Calculated properties

With PBE, we obtain for the (100) surface of FeB-type HfSi (Pnma) (6.8 Å film) (remark: doubtful: it includes the strain energy of another functional's geometry) a surface energy γ of 2.47 J/m². With RPBE, we obtain for the (010) surface of Zr2CN (C2/m) (6.6 Å film) (remark: doubtful: it includes the strain energy of another functional's geometry) a surface energy γ of 2.87 J/m². Calculations on a (11-20)-oriented surface of sodium bismuth sulfide (R-3m, rhombohedral) (4.0 Å thin film) with PBEsol yield a surface energy γ of 0.32 J/m². With PBE, we obtain for a (110)-oriented surface of Ni1 Si1 V1 (F-43m, cubic) (9.6 Å thin film) (remark: doubtful: it includes the strain energy of another functional's geometry) a surface energy γ of 2.07 J/m².